Computed values

- MgIn<sub>2</sub>S<sub>4</sub> in P-3m1, No. 164: r2SCAN+rVV10 vertical energy spacing from the valence band edge to the next band below 0.00 eV, closest approach in energy of the next band to the lowest conduction band in the vicinity of the CBM 0.84 eV, minimum splitting between the top two valence bands near the VBM 0.00 eV, average effective mass of the heavier carrier 3.18 m₀
- HgVO<sub>3</sub> in P-1, No. 2: r2SCAN+rVV10 vertical energy spacing from the valence band edge to the next band below 1.11 eV, closest approach in energy of the next band to the lowest conduction band in the vicinity of the CBM 0.30 eV, minimum splitting between the top two valence bands near the VBM 0.88 eV
- BaIn2Br4 in Pmn21: r2SCAN+rVV10 vertical energy spacing from the valence band edge to the next band below 0.00 eV, closest approach in energy of the next band to the lowest conduction band in the vicinity of the CBM 0.40 eV, minimum splitting between the top two valence bands near the VBM 0.00 eV
- CaBi<sub>2</sub>Br<sub>2</sub> in R-3m, No. 166: r2SCAN+rVV10 vertical energy spacing from the valence band edge to the next band below 0.00 eV, closest approach in energy of the next band to the lowest conduction band in the vicinity of the CBM 1.51 eV, minimum splitting between the top two valence bands near the VBM 0.00 eV, average effective mass of the heavier carrier 0.37 m₀